Computed values

Ti2NiPd6 (space group Fmmm, no. 69) was studied in DFT (r2SCAN), where its Ni NQCC (absolute value) equals 18.6 MHz and its maximum nickel nuclear quadrupole resonance (NQR) frequency equals 9.38 MHz.

Within r²SCAN+rVV10, UCdBi2 (space group P4/mmm, no. 123) is found to have a density of states at the Fermi energy including spin-orbit interaction of 0.77 per eV per atom.

Within DFT (r2SCAN), Ta6Mn5Co (space group Immm, no. 71) is found to have a G of 120 GPa, a Young's modulus (Y) of 310 GPa, a negative ratio of transverse to axial strain of 0.29, a density ρ of 13.9 g cm⁻³, a bulk modulus of 248 GPa and a universal anisotropy factor A_U of 0.22.

AgGe2TeSe2 (space group Cmc21, no. 36) was studied in r²SCAN+rVV10, where its average net Bader charge per Ag atom equals 0.24 e, its average net Bader charge per Ge atom equals 0.62 e, its average net Bader charge per Te atom equals -0.30 e and its average net Bader charge per Se atom equals -0.59 e.